First-principles data

crystal; case; functional; remark; stable charge with the Fermi level at the VBM of 4H-SiC [e]; stable charge with the Fermi level at the CBM of 4H-SiC [e]
an O vacancy near the interface of SiO2 on the polar faces of 4H-SiC; 2.6 Å into the amorphous SiO2 from interface 1, the Si face, (0001), of 4H-SiC against SiO2; TASK; "one site in one model; shallow levels aren't counted"; 2; 0.00